First-principles data

Cl-covered Si(110), reaction GeH2(g) + Cl* → GeH2Cl* (insertion in a surface bond) at a surface Si atom, 1.25 nm² cell / HSE06-D3(BJ)//r²SCAN+rVV10 (remark: not checked against measurements; includes the strain of a crowded layer) / adsorption energy prior to reaction, negative for binding -0.46 eV / product energy referenced to the separated reactants -0.37 eV